DFT results

Si0.5Ge0.5(100)-(2×1):Cl with one Cl per dimer atom, I atom (in H2ISi; bonded to Si) of reacted SiH2I2 (split into ClH2ISi (with Cl from the slab, with no bond to the surface) and I (on Ge)), coverage 0.82 per nm² by PBEsol ΔSCF on r2SCAN+rVV10 geometries (remark: not checked against measurements; one random arrangement of the alloy; other products may be lower) -> I 3d5/2 core-electron binding energy shift (ΔCEBE) relative to I bound to Si in an isolated SiH2I2 molecule -0.95 eV
(NH2 + H)/Si(100)-(2×1) (one pair per dimer, all NH2 on one side of the row), I atom (no bond to the surface; accepting 2 H bonds from N) of reacted SiH2I2 (split into H2ISi (on N) and I (with no bond to the surface)), coverage 0.85 per nm² by PBEsol ΔSCF on r2SCAN+rVV10 geometries (remark: not checked against measurements; other products may be lower) -> I 3d5/2 core-electron binding energy shift (ΔCEBE) relative to I bound to Si in an isolated SiH2I2 molecule -4.14 eV
clean monoclinic HfO2(-111) surface, I atom (in I3Ti; bonded to Ti, and to 2 Hf of the surface) of reacted TiI4 (split into I3Ti (on Hf and O) and I (on Hf)), coverage 0.76 per nm² by PBEsol ΔSCF on r2SCAN+rVV10 geometries (remark: not checked against measurements; other products may be lower) -> core-level I 3d5/2 binding-energy shift (relative to I bonded to Ti in gaseous titanium tetraiodide) -1.36 eV
bare GaN(10-10), I atom (bonded to Ga of the surface) of reacted SiH2I2 (split into H2ISi (on Ga and N) and I (on Ga)), coverage 1.01 per nm² by PBEsol ΔSCF on r2SCAN+rVV10 geometries (remark: not checked against measurements; other products may be lower) -> I 3d5/2 core-electron binding energy shift (ΔCEBE) relative to I bound to Si in an isolated SiH2I2 molecule -2.07 eV
bare (110) face of In0.5Ga0.5As, I atom (bonded to In of the surface) of reacted SiH2I2 (split into H2ISi (on As) and I (on In)), coverage 0.69 per nm² by r2SCAN ΔSCF on r2SCAN+rVV10 geometries (remark: not checked against measurements; the alloy is an ordered stand-in; other products may be lower) -> I 3d5/2 core-electron binding energy shift (ΔCEBE) relative to I bound to Si in an isolated SiH2I2 molecule -2.89 eV, I 3d5/2 CLS in the initial-state approximation, relative to I bonded to Si in isolated SiH2I2 molecules -0.90 eV, final-state component ΔE_final of the I 3d5/2 shift from I bonded to Si in SiH2I2 gas -1.99 eV